Simulation summary

Crystal  Case  Theory  Remark  gas insertion energy E_ins (w.r.t. the free gas, negative for binding) [eV]
densified amorphous SiO2  one HCl molecule, at one cell's lowest site, centred 2.38 Å from the nearest atom of the undisturbed glass, closest contact H to O 1.89 Å  rev-vdW-DF2 on r2SCAN+rVV10 geometries  not checked against measurements; the glass is a bond-switching model; for the intact gas, which may also react with the glass  0.37